First-principles data

compound & case & method & remark & mean nearest-neighbor distance of N [Å] & displacement of N from the lattice site [Å] & magnetic moment per dopant [μB] & mean nearest-neighbor distance of the replaced atom in the undoped host [Å] & mean linear lattice strain if the cell were freed [%] & lattice strain along c if the cell were freed [%] \\
\hline
N-doped γ-InSe (space group R3m), 2% N on the Se sublattice, 3.4×10²⁰ cm⁻³ & bulk layered crystal, periodic array of neutral dopants, site beside 3 In (in its layer's lower half, along z), at the undoped r2SCAN+rVV10 lattice, site symmetry 3m & r2SCAN+rVV10 & not checked against measurements; another form is close in energy, and other methods may prefer it & 2.138 & 0.68 & 0.97 & 2.645 & -0.249 & -0.285 \\